Ba2Ge5N8 (Pmn21), electrons
functional: HSE06+SOC
Seebeck coefficient at 900 K (doping 1e+18 per cm³): -484 μV/K
Seebeck coefficient at 900 K (doping 1e+19 per cm³): -289 μV/K
Seebeck coefficient at 900 K (doping 1e+20 per cm³): -124 μV/K

In2S3 (indium sulfide) (I41md), electron transport
functional: HSE06+SOC
Seebeck coefficient at 900 K (doping 1e+18 per cm³): -487 μV/K
Seebeck coefficient at 900 K (doping 1e+19 per cm³): -292 μV/K
Seebeck coefficient at 900 K (doping 1e+20 per cm³): -122 μV/K

LiBa2GaS4 (lithium barium gallium sulfide) (P21/m), mobile holes (h⁺)
functional: r2SCAN+SOC
Seebeck coefficient at 900 K (doping 1e+18 per cm³): 685 μV/K
Seebeck coefficient at 900 K (doping 1e+19 per cm³): 487 μV/K
Seebeck coefficient at 900 K (doping 1e+20 per cm³): 291 μV/K
Seebeck coefficient at 900 K (doping 1e+21 per cm³): 113 μV/K

BaMg2P2 (barium magnesium phosphide) (P-3m1), mobile holes (h⁺)
functional: HSE06+SOC
Seebeck coefficient at 900 K (doping 1e+18 per cm³): 726 μV/K
Seebeck coefficient at 900 K (doping 1e+19 per cm³): 528 μV/K
Seebeck coefficient at 900 K (doping 1e+20 per cm³): 333 μV/K
Seebeck coefficient at 900 K (doping 1e+21 per cm³): 160 μV/K

BaCu2F8 (C2), electrons
functional: r2SCAN+SOC
remark: The undoped crystal's own electrons and holes change the coefficient by 10 μV/K or more up to 10¹⁹ per cm³ at 900 K, and the second set's often at heavier doping and lower temperature too. Those values hang on the gap, and on giving electrons and holes the same relaxation time. r2SCAN usually makes a gap too narrow. HSE06 gives these bands a gap of 3.42 eV; The electrons are so heavy that they may hop rather than move in bands, which the calculation assumes
Seebeck coefficient at 900 K (doping 1e+18 per cm³): -42 μV/K
Seebeck coefficient at 900 K (doping 1e+19 per cm³): -602 μV/K
Seebeck coefficient at 900 K (doping 1e+20 per cm³): -452 μV/K
Seebeck coefficient at 900 K (doping 1e+21 per cm³): -252 μV/K

InCl3 (indium chloride) (C2/m), electron transport
functional: HSE06+SOC
Seebeck coefficient at 900 K (doping 1e+18 per cm³): -568 μV/K
Seebeck coefficient at 900 K (doping 1e+19 per cm³): -371 μV/K
Seebeck coefficient at 900 K (doping 1e+20 per cm³): -192 μV/K
Seebeck coefficient at 900 K (doping 1e+21 per cm³): -89 μV/K

UB2O6 (C2/c), electron transport
functional: HSE06+SOC
remark: The electrons are so heavy that they may hop rather than move in bands, which the calculation assumes
Seebeck coefficient at 900 K (doping 1e+18 per cm³): -947 μV/K
Seebeck coefficient at 900 K (doping 1e+19 per cm³): -748 μV/K
Seebeck coefficient at 900 K (doping 1e+20 per cm³): -550 μV/K
Seebeck coefficient at 900 K (doping 1e+21 per cm³): -350 μV/K

monoclinic CsHSO4, mobile holes (h⁺)
functional: r2SCAN+SOC
remark: The holes are so heavy that they may hop rather than move in bands, which the calculation assumes
Seebeck coefficient at 900 K (doping 1e+18 per cm³): 858 μV/K
Seebeck coefficient at 900 K (doping 1e+19 per cm³): 660 μV/K
Seebeck coefficient at 900 K (doping 1e+20 per cm³): 461 μV/K
Seebeck coefficient at 900 K (doping 1e+21 per cm³): 260 μV/K

SrCa3Si2 (strontium calcium silicide) (Pmc21), electron transport
functional: r2SCAN+SOC
remark: The undoped crystal's own electrons and holes change the coefficient by 10 μV/K or more up to 10¹⁹ per cm³ at 900 K, and the second set's often at heavier doping and lower temperature too. Those values hang on the gap, and on giving electrons and holes the same relaxation time. r2SCAN usually makes a gap too narrow. HSE06 gives these bands a gap of 0.81 eV
Seebeck coefficient at 900 K (doping 1e+18 per cm³): -315 μV/K
Seebeck coefficient at 900 K (doping 1e+19 per cm³): -352 μV/K
Seebeck coefficient at 900 K (doping 1e+20 per cm³): -202 μV/K
Seebeck coefficient at 900 K (doping 1e+21 per cm³): -106 μV/K

Zr2SeS3 (Pmn21), electrons
functional: r2SCAN+SOC
remark: The undoped crystal's own electrons and holes change the coefficient by 10 μV/K or more up to 10¹⁸ per cm³ at 900 K, and the second set's often at heavier doping and lower temperature too. Those values hang on the gap, and on giving electrons and holes the same relaxation time. r2SCAN usually makes a gap too narrow. HSE06 gives these bands a gap of 1.45 eV
Seebeck coefficient at 900 K (doping 1e+18 per cm³): -537 μV/K
Seebeck coefficient at 900 K (doping 1e+19 per cm³): -575 μV/K
Seebeck coefficient at 900 K (doping 1e+20 per cm³): -382 μV/K
Seebeck coefficient at 900 K (doping 1e+21 per cm³): -190 μV/K

Ruddlesden-Popper Al2Sm2SrO7, electron transport
functional: r2SCAN+SOC
Seebeck coefficient at 900 K (doping 1e+18 per cm³): -572 μV/K
Seebeck coefficient at 900 K (doping 1e+19 per cm³): -375 μV/K
Seebeck coefficient at 900 K (doping 1e+20 per cm³): -188 μV/K
Seebeck coefficient at 900 K (doping 1e+21 per cm³): -56 μV/K

SrAl2S4 (strontium aluminum sulfide) (Fddd), electron transport
functional: r2SCAN+SOC
Seebeck coefficient at 900 K (doping 1e+18 per cm³): -651 μV/K
Seebeck coefficient at 900 K (doping 1e+19 per cm³): -454 μV/K
Seebeck coefficient at 900 K (doping 1e+20 per cm³): -260 μV/K
Seebeck coefficient at 900 K (doping 1e+21 per cm³): -83 μV/K

PbHfS3 (lead hafnium sulfide) (Pnma), electron transport
functional: HSE06+SOC
Seebeck coefficient at 900 K (doping 1e+18 per cm³): -681 μV/K
Seebeck coefficient at 900 K (doping 1e+19 per cm³): -483 μV/K
Seebeck coefficient at 900 K (doping 1e+20 per cm³): -288 μV/K
Seebeck coefficient at 900 K (doping 1e+21 per cm³): -113 μV/K

2H-WTe2, mobile holes (h⁺)
functional: HSE06+SOC
Seebeck coefficient at 900 K (doping 1e+18 per cm³): 417 μV/K
Seebeck coefficient at 900 K (doping 1e+19 per cm³): 413 μV/K
Seebeck coefficient at 900 K (doping 1e+20 per cm³): 226 μV/K
Seebeck coefficient at 900 K (doping 1e+21 per cm³): 86 μV/K

MgInF5 (C2/c), electrons
functional: HSE06+SOC
Seebeck coefficient at 900 K (doping 1e+18 per cm³): -565 μV/K
Seebeck coefficient at 900 K (doping 1e+19 per cm³): -368 μV/K
Seebeck coefficient at 900 K (doping 1e+20 per cm³): -181 μV/K

sulvanite NbCu3S4, mobile holes (h⁺)
functional: r2SCAN+SOC
Seebeck coefficient at 900 K (doping 1e+18 per cm³): 757 μV/K
Seebeck coefficient at 900 K (doping 1e+19 per cm³): 558 μV/K
Seebeck coefficient at 900 K (doping 1e+20 per cm³): 362 μV/K
Seebeck coefficient at 900 K (doping 1e+21 per cm³): 178 μV/K

LaSc3S6 (lanthanum scandium sulfide) (P21/m), mobile holes (h⁺)
functional: HSE06+SOC
Seebeck coefficient at 900 K (doping 1e+18 per cm³): 583 μV/K
Seebeck coefficient at 900 K (doping 1e+19 per cm³): 385 μV/K
Seebeck coefficient at 900 K (doping 1e+20 per cm³): 194 μV/K
Seebeck coefficient at 900 K (doping 1e+21 per cm³): 52 μV/K

AgMgVO4 (silver magnesium vanadium oxide) (Pnma), mobile holes (h⁺)
functional: r2SCAN+SOC
Seebeck coefficient at 900 K (doping 1e+18 per cm³): 857 μV/K
Seebeck coefficient at 900 K (doping 1e+19 per cm³): 658 μV/K
Seebeck coefficient at 900 K (doping 1e+20 per cm³): 460 μV/K
Seebeck coefficient at 900 K (doping 1e+21 per cm³): 262 μV/K

In2AsP (P-4m2), electron transport
functional: HSE06+SOC
Seebeck coefficient at 900 K (doping 1e+18 per cm³): -285 μV/K
Seebeck coefficient at 900 K (doping 1e+19 per cm³): -125 μV/K

CaSb2F12 (P-1), electron transport
functional: r2SCAN+SOC
Seebeck coefficient at 900 K (doping 1e+18 per cm³): -619 μV/K
Seebeck coefficient at 900 K (doping 1e+19 per cm³): -422 μV/K
Seebeck coefficient at 900 K (doping 1e+20 per cm³): -229 μV/K
Seebeck coefficient at 900 K (doping 1e+21 per cm³): -69 μV/K

Zn2TiO4 (zinc titanium oxide) (P4322), mobile holes (h⁺)
functional: r2SCAN+SOC
Seebeck coefficient at 900 K (doping 1e+18 per cm³): 826 μV/K
Seebeck coefficient at 900 K (doping 1e+19 per cm³): 628 μV/K
Seebeck coefficient at 900 K (doping 1e+20 per cm³): 430 μV/K
Seebeck coefficient at 900 K (doping 1e+21 per cm³): 232 μV/K

MgTa2O6 (magnesium tantalum oxide) (Pbcn), electron transport
functional: HSE06+SOC
Seebeck coefficient at 900 K (doping 1e+18 per cm³): -809 μV/K
Seebeck coefficient at 900 K (doping 1e+19 per cm³): -611 μV/K
Seebeck coefficient at 900 K (doping 1e+20 per cm³): -413 μV/K
Seebeck coefficient at 900 K (doping 1e+21 per cm³): -216 μV/K

LaAg5F8 (I-4m2), holes
functional: HSE06+SOC
remark: The holes are so heavy that they may hop rather than move in bands, which the calculation assumes
Seebeck coefficient at 900 K (doping 1e+18 per cm³): 834 μV/K
Seebeck coefficient at 900 K (doping 1e+19 per cm³): 635 μV/K
Seebeck coefficient at 900 K (doping 1e+20 per cm³): 437 μV/K
Seebeck coefficient at 900 K (doping 1e+21 per cm³): 238 μV/K

elpasolite YKCs2F6, mobile holes (h⁺)
functional: HSE06+SOC
remark: The holes are so heavy that they may hop rather than move in bands, which the calculation assumes
Seebeck coefficient at 900 K (doping 1e+18 per cm³): 953 μV/K
Seebeck coefficient at 900 K (doping 1e+19 per cm³): 755 μV/K
Seebeck coefficient at 900 K (doping 1e+20 per cm³): 557 μV/K
Seebeck coefficient at 900 K (doping 1e+21 per cm³): 358 μV/K